Simulation summary

With HSE06 hybrid DFT, we obtain for La2C2N4IBr (space group No. 6) (remark: doubtful: it includes the strain energy of another functional's geometry) a mixing enthalpy with respect to P21/m LaCN2Br and P21/m LaCN2I of 5.759 meV atom⁻¹.